When an O vacancy with added 2 H near the interface of nitrided SiO2 on the polar faces of 4H-SiC (0.9 Å into the amorphous SiO2 from interface 1, the Si face, (0001), of 4H-SiC against nitrided SiO2) is calculated with r2SCAN meta-GGA (remark: one site in one model; one charge is only metastable; the passivant doesn't stay bonded at the defect; the same calculation in HSE06 missed its lab check), the +4/+3 trap level above the valence band edge of 4H-SiC is -0.62 eV, the +4/+2 trap level above the valence band edge of 4H-SiC is -1.85 eV and the +3/+2 trap level above the valence band edge of 4H-SiC is -3.08 eV.